compound & space group & method & result & observed \\
\hline
CsBH4 & F-43m & DFT-r2SCAN & density 2.48 g/cm^3; formation energy with respect to competing phases -121 meV/atom; E$_{coh}$ 3.16 eV/atom & CsBH4 (fcc, Fm-3m): density 2.404 g/cm³ (298 K) \\
MgCd3Te4 & P-43m & DFT-HSE06 & calculated smallest direct gap 2.00 eV & - \\